First-principles data

formula  symmetry  system  method  remark  result
N-terminated rock-salt TaN(111) / L12 Al3Sc(111) junction  -  bottom-to-top order, 13:4 surface-cell match, maximum strain 1.6%, 14° twist between close-packed rows of successive crystals  DFT (r2SCAN)  an idealized interface; a lower structure may exist  net Bader charge per unit area on the bottom TaN layer -9.8 e/nm²; net Bader charge per unit area on the top Al3Sc 9.8 e/nm²
CH3CH(CH3)O/Ti5Si3(0001), Si/Ti-terminated surface  -  simulation cell of 1.44 nm² in the surface plane  RPBE//rev-vdW-DF2  not checked against measurements; its magnetic state may differ from rev-vdW-DF2's; the program warned about an electronic state  average formation energy per adsorbate at a coverage of 5.6 nm⁻², relative to gas-phase CH4, H2O and H2 2.26 eV
β-Si3N4  -  Cr interstitial, in the lowest-energy configuration along its migration path  DFT (r2SCAN)  not checked against measurements  relaxation volume in charge state +2 with the Fermi level at the valence band maximum 2.5 Å3; relaxation volume for q = +2, E_F at the CBM 7.1 Å3
Si  Fd-3m  under equibiaxial tensile strain in the (110) plane, relaxed along the normal  DFT (r2SCAN)  -  biaxial elastic modulus M at small strain 223 GPa
an intermediate of the gas-phase ligand exchange NbCl5 + Al(CH3)3 → Nb(CH3)Cl4 + Al(CH3)2Cl  -  singlet, with both the old and the new bonds  ωB97X-D3(BJ)  -  interatomic distance R(Nb-Cl) for the bond cleaved during the reaction 2.56 angstrom; Mayer bond order of the Nb–Cl bond broken in the reaction 0.59; interatomic distance R(Al-C) for the bond cleaved during the reaction 2.16 angstrom; Mayer bond order of the Al–C bond broken in the reaction 0.44; Nb-C internuclear distance for the bond formed in going from reactants to products 2.33 angstrom; Nb–C Mayer BO (bond made in the reaction) 0.76
amorphous indium gallium zinc oxide with an atomic ratio of In:Ga:Zn = 5:1:3  -  O atom (bonded to 2 In and 2 Zn; 3.37 Å from the defect) at an O vacancy (charge 0; the missing O was bonded to 2 In and 1 Zn; nearest metals In at 1.4 Å, In at 2.1 Å, Zn at 2.2 Å, In at 3.2 Å and Zn at 3.3 Å)  LAK on r2SCAN geometries  such values missed their lab check; a learned potential made the glass  oxygen-17 quadrupolar coupling C_Q 1.97 MHz
HfRuSi  P-62m  at the r2SCAN equilibrium geometry  r2SCAN + Boltzmann transport with a constant mean free path  this method missed its lab check; so anisotropic that a polycrystal's value can lie far from the mean  ordinary Hall effect (OHE) coefficient in a weak a-axis magnetic field at 295 K (negative for electrons) -3.32 ×10⁻¹⁰ m³/C; ordinary Hall coefficient R_0 in the low-field limit (T = 295 K, H ∥ c, negative for electrons) -7.07 ×10⁻¹⁰ m³/C; orientationally averaged weak-field ordinary Hall coefficient at 295 K -4.57 ×10⁻¹⁰ m³/C
bixbyite In2O3  -  substitutional Cd impurity at the In site, charge -1, on the In site with 6 O at 2.13 to 2.23 Å, atom: In with 6 O at 2.14 to 2.20 Å, 3.4 Å from the defect  HSE06 ΔSCF on r2SCAN geometries  such values missed their lab check, which had only other elements  indium 3d core-electron binding energy minus its value at the same site in the defect-free lattice -0.44 eV; In 3d core-level binding energy shift relative to the average over In sites in the perfect crystal -0.48 eV